{"formula": "Al2 Ba3 P4", "sg": "No. 62", "xc": "r2SCAN+rVV10", "Δa/a0 in percent at a ΔV/V0 of 1%": 0.35, "Δb/b (%) per 1% ΔV/V": 0.37, "axial strain εc (%) at a volume strain of 1%": 0.28}